r²SCAN run on Y3Si4 in Cmcm finished: plasma frequency = 3.15 eV, rms Fermi velocity = 5.24 ×10⁵ m/s, resistivity times mean free path = 27.0 ×10⁻¹⁶ Ω m², lowest plasma frequency = 2.71 eV, highest plasma frequency = 3.53 eV, resistivity times mean free path along best axis = 23.2 ×10⁻¹⁶ Ω m²
r²SCAN run on La3CoIn3Ge2 in P-62m finished: plasma frequency = 1.91 eV, rms Fermi velocity = 3.26 ×10⁵ m/s, resistivity times mean free path = 46.8 ×10⁻¹⁶ Ω m², lowest plasma frequency = 1.79 eV, highest plasma frequency = 2.14 eV, resistivity times mean free path along best axis = 37.1 ×10⁻¹⁶ Ω m²
r²SCAN run on LaNi6Si4 in P-6m2 finished: plasma frequency = 3.58 eV, rms Fermi velocity = 3.52 ×10⁵ m/s, resistivity times mean free path = 14.8 ×10⁻¹⁶ Ω m², lowest plasma frequency = 3.16 eV, highest plasma frequency = 4.31 eV, resistivity times mean free path along best axis = 9.41 ×10⁻¹⁶ Ω m²
r²SCAN run on BaInSn3 in Cmcm finished: plasma frequency = 4.96 eV, rms Fermi velocity = 9.21 ×10⁵ m/s, resistivity times mean free path = 20.1 ×10⁻¹⁶ Ω m², lowest plasma frequency = 1.51 eV, highest plasma frequency = 6.00 eV, resistivity times mean free path along best axis = 13.7 ×10⁻¹⁶ Ω m²